Calculated properties

r2SCAN meta-GGA predicts that monoclinic Ta$_5$W$_2$ in C2/m (ε$_{biax}$ = -0.5% in the (001) plane) has a unit cell dimension a of 10.28 Å, a b of 3.240 Å, a cell length c of 7.344 Å, a theoretical density of 17.48 g/cm^3, an average nearest-neighbour interatomic distance of 2.755 Å and a minimum first-shell distance around W of 2.733 Å.